Compound	Space group	System	Theory	Result
Rb2TlI3	Immm	-1.5% biaxial strain in the (001) plane	DFT (r2SCAN)	computed band gap 3.8 eV
Sr4OSe3	P4/mmm	-	DFT (PBEsol)	elastic constant C13 17.08 GPa; elastic constant C33 117.0 GPa; elastic constant C44 23.11 GPa; Poisson's ratio (Hill average) 0.232; longitudinal speed of sound in a polycrystal 4.390 km/s; transverse speed of sound in a polycrystal 2.593 km/s